Computed values

SnCu3 (space group P63/mmc), substitutional Pt impurity at the Cu site, 5.56% Pt substitution by DFT-r2SCAN => density of electronic states g(E) within roughly 0.4 eV on either side of the Fermi level 0.272 states/eV per atom
Ni4Zr2HfGe2Si2 (space group Immm) by GAM => density of electronic states g(E) within roughly 0.4 eV on either side of the Fermi level 0.443 states/eV per atom, mixing enthalpy with respect to Immm Zr3Ni4Ge2Si2 and Immm Hf3Ni4Ge2Si2 13.95 meV/atom
RuIrCu3Al5 (space group Cm) by MACE-MPA-0 (machine-learned potential) => G_VRH 61.34 GPa, Young's modulus E in the Hill approximation 157.3 GPa, highest phonon frequency at q = 0 for the cell used in the calculation 343.9 cm^-1, mixing enthalpy with respect to C2/m Ir2Cu3Al5 and C2/m Ru2Cu3Al5 0.875 meV/atom, Poisson's ratio (Voigt–Reuss–Hill average) 0.282, polycrystalline longitudinal sound velocity 5.342 km s⁻¹
RuWV (space group P4/nmm), (100) surface plane, film 6.1 angstroms in thickness by DFT-r2SCAN => density of electronic states g(E) within roughly 0.2 eV on either side of the Fermi level 1.062 states/eV per atom
Cu2LiCsBr4 (space group I222) by DFT-HSE06 (remark: doubtful: two programs disagree under PBEsol) => unit-cell parameter b 8.686 angstrom
PtTa (space group P4/nmm) by r2SCAN+D3(BJ) => average volume per atom 16.5 Å³/atom
Ru2Ba2AsP (space group Imma) by DFT-r2SCAN => average volume per atom 28.3 Å³/atom
ZnHg2Cd2S5 (space group Cm) by MACE-MPA-0 (machine-learned potential) => bulk modulus B0 52 GPa
Pt3HfS8 (space group C2/m), substitutional Bi impurity at the Pt site (site 2 of 2), 1 of 9 replaced by r2SCAN+D3(BJ) => cell parameter a 11.47 angstrom, unit-cell parameter b 7.086 angstrom, lattice parameter c 8.404 angstrom, ⟨d⟩ from the doped site to its 6 NNs 2.672 angstrom, relative variation of the volume per atom 3.173 %
PtTiZrHfS8 (space group P2/m) by r2SCAN+rVV10 => average volume per atom 20.9 Å³/atom
Al4Ga3P6As (space group Cm), substitutional In impurity at the Ga site (site 1 of 3), 1 of 9 replaced by DFT-PBEsol => ΔE_sub 0.46 eV
Ga4P3As (space group P2221) by MS2 => calculated widest band gap in the vicinity of the Fermi level 1.682 eV, calculated electronic gap between occupied and empty levels 1.682 eV [experimental value: GaP0.75As0.25 (alloy, F-43m): band gap = 2.12 eV (300 K, indirect, single-crystal epitaxial film, optical measurement)]
NiCo2Se4 (space group C2/m), (010) surface, 3.5 Å film by optPBE-vdW => electron work function 4.84 eV
Pt7Rh2 (space group P-31m), (10-10) surface plane, film 4.1 angstroms in thickness by DFT-r2SCAN => average nearest-neighbor distance ⟨dNN⟩ 2.599 angstrom, height difference between the highest and lowest nuclei in the film 2.630 angstrom, shortest nearest-neighbor distance 2.419 angstrom
AlCo2Si (space group P4/mmm), (110) surface plane, film 7.6 angstroms in thickness by DFT-r2SCAN => calculated VBM–CBM gap 0.00 eV
Al4NiRh5 (space group P4/mmm), (110) surface plane, film 8.4 angstroms in thickness by MACE-MPA-0 (machine-learned potential) => surface formation energy 1.89 J/m2